First-principles data

When orthorhombic FeCu2F6 (space group Pnnn) is calculated with r2SCAN+U, the volumetric mass density is 4.35 g/cc and the energy above the convex hull of competing phases is 59 meV atom⁻¹.